VCu3 in Pm-3m, on the lattice of VIr3 by r2SCAN+SOC => magnetic moment 0.86 μB/atom
OF₂ in I4₁/amd, at 1 GPa by HSE06+D3 => volume 15.2 Å³/atom
BaFeSO₆ in P312 by r²SCAN => magnetic moment 0.22 μB/atom
Ru₂NiAl₃ in P3̄m1, +4.5% biaxial strain in the (0001) plane by r²SCAN => volume 13.6 Å³/atom
Be₃Hg₂Se₃Te₂ in Cm by r²SCAN => bulk modulus 56 GPa
CaPb₂SnTe₄ in P4/mmm, +2.4% biaxial strain in the (001) plane by r²SCAN => strain normal to the (001) plane -0.353 %
MoWSe4 in P-6m2 by HSE06+D3(BJ) => volume 18.9 Å³/atom
Zr₃Te in Pm3̄n by SCAN+rVV10 => density of states within about 0.2 eV of the Fermi level 1.194 states/eV per atom
Cs₂NaIrCl₆ in P3̄m1 by HISS => theoretical smallest direct gap 4.548 eV
Ba₂MgS₃ in P3̄m1 by PET-OMat-S (machine-learned potential) => formation energy -1.74 eV/atom
Cd₂ZnSe₃ in I4̄m2, at 1.5 GPa by r²SCAN => change in volume -2.488 %
NiAgIn4 in P4/mmm by DFT-LDA => lowest optical phonon at the zone centre (negative if imaginary) 79.53 cm⁻¹
BaRh2Ga in R-3m by DFT-LDA => density of states within about 0.2 eV of the Fermi level 0.712 states/eV per atom, mean Fermi velocity 3.626 10⁵ m/s
SrIn₂P₂ in P6₃/mmc by optB86b-vdW (remark: doubtful: it includes the strain energy of another functional's geometry) => formation energy -0.63 eV/atom
Mg₄SeTe₃ in R3m, -2.4% biaxial strain in the (0001) plane, other dimensions held by evGW0@r2SCAN => theoretical band gap 3.69 eV
Mg₂CdO₃ in P4/nmm, on the lattice of Mg2ZnO3 by TASK => theoretical smallest direct gap 3.364 eV